kesterite Ag<sub>2</sub>ZnSnTe<sub>4</sub>
functional: r2SCAN+rVV10
D<sub>calc</sub>: 5.98 g/cm³
decomposition energy ΔE<sub>d</sub> (compound minus competing phases): 18 meV/atom
cohesive energy per atom: 2.92 eV atom⁻¹